Simulation summary

DFT (LDA) predicts that PbGeCSe in R3m (under 2 GPa) has a harmonic mean of the directional hole effective masses of 0.401 m_0.

DFT-PBE gives SiGe in P3m1 (+2% biaxial strain in the (10-10) plane) (remark: doubtful: the gap is so narrow that the bands may be inverted) a harmonic mean of the directional hole effective masses of 0.077 m_0.

PBE+D3(BJ) predicts that GaS in R3m (+2.4% uniaxial strain along [0001]) has a harmonic mean of the directional hole effective masses of 0.462 m_0, a ΔE vs. the undeformed cell of 0.906 meV per atom and a σ (uniaxial, tension positive) of 0.740 GPa.

revTPSS predicts that ordered Hf0.5Zr0.5O2 in P-4m2 (under 3 GPa) (remark: doubtful) has a harmonic mean of the directional hole effective masses of 1.169 m_0.

r2SCAN+D4 predicts that cristobalite-type BPO4 in I-4 (-0.5% uniaxial strain along [100]) (remark: doubtful) has a harmonic mean of the directional hole effective masses of 3.655 m_0.

DFT-PBE gives BaPbTiSnO6 in I-4 a harmonic mean of the directional hole effective masses of 1.155 m_0.

PBE+D4 gives AgLi2F3 in Immm (under 4.5 GPa) a harmonic mean of the directional hole effective masses of 1.356 m_0.

PBE+rVV10L gives cubic cesium antimonide (uniaxial [110] strain of -3%, laterally clamped) (remark: doubtful) a harmonic mean of the directional hole effective masses of 0.692 m_0.

DFT-PBE predicts that Mg2TiHfO6 in R3 (remark: doubtful) has a harmonic mean of the directional hole effective masses of 2.477 m_0.

DFT (r2SCAN) gives perovskite potassium zinc fluoride in Pm-3m (uniaxial [001] strain of -2.25%, laterally clamped) (remark: doubtful) a harmonic mean of the directional hole effective masses of 1.115 m_0.

DFT (r2SCAN) predicts that Cu3NbSe2S2 in Cmm2 (+1% biaxial strain in the (001) plane, other dimensions held) has a harmonic mean of the directional hole effective masses of 0.708 m_0, a ΔE vs. the undeformed cell of 1.219 meV per atom and an average in-plane normal stress (+ tensile, − compressive) of 1.069 GPa.

RPBE predicts that ZrSiC2 in P3m1 has a harmonic mean of the directional hole effective masses of 0.788 m_0.

GFN1-xTB (tight binding) predicts that AlB4P5 in Cm has a harmonic mean of the directional hole effective masses of 0.264 m_0.

DFT-PBEsol predicts that ordered Ge0.2Si0.8C in P3m1 (biaxial ε_∥ = +1%, (0001) plane) has a harmonic mean of the directional hole effective masses of 0.578 m_0, a ΔE vs. the undeformed cell of 3.826 meV per atom and an average in-plane normal stress (+ tensile, − compressive) of 5.616 GPa.

DFT-PBEsol predicts that Cd5HgS3Se3 in Cm has a harmonic mean of the directional hole effective masses of 0.159 m_0.

AM05 predicts that ordered Cs0.75Rb0.25F in Cmmm (remark: doubtful) has a harmonic mean of the directional hole effective masses of 2.124 m_0.

r2SCAN+D4 gives LiSbO3 in R-3 (on the lattice of LiBiO3) a harmonic mean of the directional hole effective masses of 3.613 m_0.

PBE+D3(BJ) gives InGaAl2O6 in R3 (biaxial ε_∥ = -1.2%, (0001) plane) (remark: doubtful) a harmonic mean of the directional hole effective masses of 1.636 m_0.

revPBE predicts that K5SeCl3 in P-62m (remark: doubtful) has a harmonic mean of the directional hole effective masses of 1.510 m_0.

DFT (r2SCAN) predicts that orthorhombic WSnO4 (biaxial ε_∥ = -2.4%, (010) plane) has a harmonic mean of the directional hole effective masses of 1.010 m_0, a ΔE vs. the undeformed cell of 10.14 meV per atom and an average in-plane normal stress (+ tensile, − compressive) of -4.859 GPa.

PBE+D3(BJ) gives ordered InSe0.75S0.25 in P3m1 a harmonic mean of the directional hole effective masses of 0.146 m_0, an isotropic shear modulus μ (Hill approximation) of 16.06 GPa, a Young's modulus (Voigt–Reuss–Hill average) of 40.65 GPa, an elastic stiffness coefficient c11 of 67.37 GPa and an elastic stiffness coefficient c12 of 23.47 GPa.

DFT-PBEsol gives In2GeSiO7 in Cm (biaxial ε_∥ = +3.6%, (001) plane) (remark: doubtful) a harmonic mean of the directional hole effective masses of 7.468 m_0.

GFN1-xTB (tight binding) gives B2NP in Pmm2 (at 0.5 GPa) (remark: doubtful) a harmonic mean of the directional hole effective masses of 0.499 m_0.

DFT-PBE predicts that Cs2Pb2Br3I3 in Pmmm (under 1 GPa) has a harmonic mean of the directional hole effective masses of 0.097 m_0.